Computed values

## Al$_4$Ba$_2$CuIr (Amm2, No. 38), (001) surface plane, Ba-terminated, with 2 Al and Cu beneath
r2SCAN results
work function: 1.65 eV

## MgO$_2$Zn (Pmc2$_1$, No. 26), aluminum dopant on a magnesium site (AlMg)
DD-RSH-CAM results
transition level above valence band (+1/0): 5.66 eV
transition level below conduction band (+1/0): 0.08 eV

## inverse perovskite CInTi$_3$, (111) surface plane, Ti$_3$In-terminated, with C beneath
r2SCAN results
work function: 4.45 eV

## Sr3Fe2WO9 (C2/m), (001) surface, ending in half a plane of Fe2O2 over O, from the bulk band edges
r²SCAN+U results
ionization potential: 5.12 eV